Simulation summary

According to r2SCAN on r2SCAN+rVV10 geometries, an isolated slab with 6 metal-atom layers built from bulk ferroelectric Pca21 ZrO2 in the (100) orientation (polar axis [001], bare (1×2) slab, 1 Be on Zr sites and 1 oxygen vacancy per 51 Å², dopants in the 2nd cation layer) (remark: not checked against measurements) has an E_sol per Be (wurtzite BeO → monoclinic ZrO2) of 1.527 eV per Be and a change in vacuum-level discontinuity on dopant incorporation (surface near the dopants minus remote surface) of 0.25 eV.

According to r2SCAN+rVV10, a free-standing (001) film of 6 cation layers cut from polar orthorhombic (Pca21) Hf0.5Zr0.5O2 (polar axis c, Hf and Zr in alternate planes, 1×2 cell, with 2 × (OH⁻ added on the positive face and H⁺ added on the negative face), doped with 1 Be for Hf and 1 O vacancy per 53 Å² cell, dopants in the middle layers) (remark: not checked against measurements; the doped film is only metastable; includes a rearrangement of a face) has an E_sol per Be (wurtzite BeO → monoclinic HfO2) of 2.140 eV per Be.